crystal  system  method  remark  result
fluorinated wurtzite ZnO(10-10), with 11.9 F per nm²  top Zn atom (originally bonded to 4 F and 1 O) carrying 2 HCOO (the surface has 2 F fewer), 1.34 nm² cell  r2SCAN+rVV10  the surface is metastable, as it has a lower form  Bader atomic charge of Zn 1.42 e; total net charge on the ligands (Bader) -1.34 e; Δz(Zn), outward positive 1.56 Å; shortest bond distance from the Zn atom to the surface 1.90 Å; residual coordination number of the Zn atom to the surface 2
gaseous CCl3I  name: trichloroiodomethane  ωB97X-D3(BJ)  -  net Hirshfeld charge on the C atom 0.00 e; Hirshfeld net atomic charge on each chlorine -0.01 e; net Hirshfeld charge on the I atom 0.04 e